Crystal  Symmetry  Theory  Result
Cs$_{2}$NaMnF$_{6}$  C2/m  r2SCAN+U  atomic volume 17 A^3/atom
K$_{2}$TlI$_{3}$  Immm  HSE06  calculated bandgap 4.0 eV
SrCaAl2Si2N6  P1  r2SCAN  second-order elastic constant C$_{24}$ -30.7 GPa; second-order elastic constant C$_{25}$ 1.1 GPa; second-order elastic constant C$_{26}$ -4.8 GPa; second-order elastic constant C$_{34}$ 11.3 GPa; second-order elastic constant C$_{35}$ -3.4 GPa; second-order elastic constant C$_{36}$ 2.9 GPa
Hf$_{5}$O$_{2}$  C2/c  r2SCAN  5d orbital population per Hf atom (occupied states) 2.8; mean energy of the filled hafnium 5d states measured from the Fermi level -2.13 eV; 2p orbital population per O atom (occupied states) 4.8; mean energy of the filled oxygen 2p states measured from the Fermi level -7.56 eV
SrZn$_{2}$InAl  I4mm  r2SCAN  unscreened Drude plasma energy 5.93 eV; unscreened plasma energy (minimum over polarisation directions) 5.73 eV; energy of the lowest-lying plasmon 11.52 eV; plasmonic figure of merit −ε′/ε″ at 633 nm 0.13; fraction of incident sunlight absorbed by an opaque specimen 37 %; T$_{vis}$ of a 10 nm film 23 %
MgIrZn$_{2}$  Fm$\bar{3}$m  r2SCAN  Ir–Zn nearest-neighbor distance 2.66 angstrom; Mg–Zn nearest-neighbor distance 2.66 angstrom
TiPd$_{5}$In$_{4}$  P4/mmm  r2SCAN  average partial charge on titanium by Bader partitioning 1.54 e; average partial charge on palladium by Bader partitioning -0.76 e; average partial charge on indium by Bader partitioning 0.56 e
LiBaBiS$_{3}$  Pnma  r2SCAN+SOC  spin-orbit-induced spin splitting in the valence band 0.00 meV; k-linear spin-splitting coefficient of the valence band 0.00 eV Å; CB spin splitting 0.00 meV; conduction-band spin-splitting constant α 0.00 eV Å
Ac3Zn2CoO9  P-3m1  r2SCAN+U  Co–O nearest-neighbor distance 1.89 angstrom; Zn–O nearest-neighbor distance 1.98 angstrom; Ac–O nearest-neighbor distance 2.78 angstrom
NaInTe2  I4/mcm  r2SCAN+rVV10  average partial charge on sodium by Bader partitioning 0.87 e; average partial charge on indium by Bader partitioning 0.82 e; average partial charge on tellurium by Bader partitioning -0.84 e
Sr2SnF8  C2/m  r2SCAN  electron mass parallel to the b-axis 0.67 m0; effective electron mass at 28° to the ab-plane normal 0.73 m0; electron mass 7° off the [10$\bar{1}$] direction 0.99 m0
Au3In2Sn2  C2/m  r2SCAN  Au–Sn nearest-neighbor distance 2.74 angstrom; Au–In nearest-neighbor distance 2.79 angstrom
RbBeCrS$_{3}$  Cmcm  r2SCAN  m$_{e}$* (DOS) 3.9 m0; N$_{c}$ at 300 K 1.9e+20 cm⁻³; separation between the lowest conduction band and the next one of the same spin 0.53 eV; hole effective mass m$_{h}$* 1.4 m0; valence-band density-of-states effective mass 3.7 m0; 300 K effective density of valence-band states N$_{V}$ 1.8e+20 cm⁻³
La$_{2}$Rh$_{4}$Sn$_{3}$Sb  P$\bar{4}$m2  r2SCAN  imaginary dielectric function ε$_{2}$ (interband only) at 0.5 eV 63; imaginary dielectric function ε$_{2}$ (interband only) at 0.75 eV 43; imaginary dielectric function ε$_{2}$ (interband only) at 1 eV 37; imaginary dielectric function ε$_{2}$ (interband only) at 1.25 eV 23; imaginary dielectric function ε$_{2}$ (interband only) at 1.5 eV 18; imaginary dielectric function ε$_{2}$ (interband only) at 2 eV 13
KLiAg$_{2}$I$_{4}$  I222  r2SCAN+rVV10  electron effective mass m$_{e}$* along the a direction 0.31 m0; electron mass parallel to the b-axis 0.38 m0; effective mass of electrons along the crystallographic c axis 0.85 m0
Li$_{2}$HgSnSe$_{4}$  I$\bar{4}$2m  r2SCAN+rVV10  mean atoms-in-molecules (AIM) basin volume for Li 3.7 Å3; mean atoms-in-molecules (AIM) basin volume for Hg 27.1 Å3; mean atoms-in-molecules (AIM) basin volume for Sn 21.2 Å3; mean atoms-in-molecules (AIM) basin volume for Se 37.5 Å3
BiCu$_{3}$O$_{2}$(SeO$_{3}$)$_{2}$Cl  Pmmn  r2SCAN+U+rVV10  formation energy -1.0 eV atom⁻¹
Hf2Co3Ru  P63/mmc  r2SCAN  Hf 5d partial density of states at the Fermi level per eV per Hf atom 0.47; Co 3d partial density of states at the Fermi level per eV per Co atom 0.77; Ru 4d partial density of states at the Fermi level per eV per Ru atom 0.54
K$_{4}$AtBr$_{3}$  Cmmm  r2SCAN+rVV10  m$_{e}$* (DOS) 0.35 m0; N$_{c}$ at 300 K 5.2e+18 cm⁻³; E$_{CB2}$ − E$_{CB1}$ 1.19 eV; hole effective mass m$_{h}$* 1.7 m0; valence-band density-of-states effective mass 4.4 m0; 300 K effective density of valence-band states N$_{V}$ 2.3e+20 cm⁻³
ScHf2Zr5  I4/mmm  r2SCAN  absorption cross section per unit volume of a small sphere in water from 400 to 700 nm 17 μm²/μm³; absorption cross section per unit volume of a small sphere in water from 700 to 1350 nm 5.0 μm²/μm³
La$_{4}$PdPTe$_{2}$  P2/m  r2SCAN+rVV10  second-order elastic constant C$_{44}$ 37.9 GPa; second-order elastic constant C$_{55}$ 29.1 GPa; second-order elastic constant C$_{66}$ 23.9 GPa; second-order elastic constant C$_{15}$ -0.1 GPa; second-order elastic constant C$_{25}$ 4.9 GPa; second-order elastic constant C$_{35}$ 1.1 GPa
NiAu$_{2}$AlO$_{6}$  C2/c  r2SCAN+U  net magnetization 0.0 μ_B/atom
C$_{15}$H$_{13}$Cl$_{2}$N$_{3}$O$_{5}$Pt  P$\bar{1}$  r2SCAN+rVV10  atomic volume 10 A^3/atom
IrPd$_{2}$Ga$_{8}$  C2/m  r2SCAN  Ir 5d partial density of states at the Fermi level per eV per Ir atom 0.33; Pd 4d partial density of states at the Fermi level per eV per Pd atom 0.22; Ga 4s partial density of states at the Fermi level per eV per Ga atom 0.062; Ga 4p partial density of states at the Fermi level per eV per Ga atom 0.25
Li$_{3}$CaP$_{2}$  Immm  r2SCAN  P–P nearest-neighbor distance 2.24 angstrom; Li–P nearest-neighbor distance 2.48 angstrom; Li–Li nearest-neighbor distance 2.49 angstrom; Li–Ca nearest-neighbor distance 2.95 angstrom
NiPtZn2  I4/mmm  r2SCAN  3d orbital population per Ni atom (occupied states) 9.1; mean energy of the filled nickel 3d states measured from the Fermi level -1.45 eV; 5d orbital population per Pt atom (occupied states) 9.3; mean energy of the filled platinum 5d states measured from the Fermi level -3.64 eV; 3d orbital population per Zn atom (occupied states) 10; mean energy of the filled zinc 3d states measured from the Fermi level -7.42 eV
CrCo$_{3}$Ni  P$\bar{1}$  r2SCAN  Cr 3d partial density of states at the Fermi level per eV per Cr atom 0.79; Co 3d partial density of states at the Fermi level per eV per Co atom 0.78; Ni 3d partial density of states at the Fermi level per eV per Ni atom 0.65
Sc$_{4}$NiZnGa$_{2}$  R$\bar{3}$m  r2SCAN  second-order elastic constant C$_{11}$ 170 GPa; second-order elastic constant C$_{12}$ 62.4 GPa; second-order elastic constant C$_{13}$ 44.5 GPa; second-order elastic constant C$_{33}$ 191 GPa; second-order elastic constant C$_{44}$ 43.6 GPa; second-order elastic constant C$_{14}$ -16.6 GPa
PdGa$_{6}$Ge$_{2}$  P$\bar{6}$2m  r2SCAN  intensity reflection coefficient at 450 nm 79 %; intensity reflection coefficient at 550 nm 77 %; intensity reflection coefficient at 633 nm 78 %; intensity reflection coefficient at 650 nm 79 %
Pt$_{2}$O$_{3}$  Cmmm  r2SCAN  imaginary dielectric function ε$_{2}$ (interband only) at 0.5 eV 19; imaginary dielectric function ε$_{2}$ (interband only) at 0.75 eV 10; imaginary dielectric function ε$_{2}$ (interband only) at 1 eV 14; imaginary dielectric function ε$_{2}$ (interband only) at 1.25 eV 9.2; imaginary dielectric function ε$_{2}$ (interband only) at 1.5 eV 10; imaginary dielectric function ε$_{2}$ (interband only) at 2 eV 15
La$_{3}$RhPd$_{2}$  Cmmm  r2SCAN  La 5d partial density of states at the Fermi level per eV per La atom 0.65; La 4f partial density of states at the Fermi level per eV per La atom 0.072; Rh 4d partial density of states at the Fermi level per eV per Rh atom 0.24; Pd 4d partial density of states at the Fermi level per eV per Pd atom 0.13
BaAgAlSn2  I-4m2  r2SCAN  formation energy -0.4 eV atom⁻¹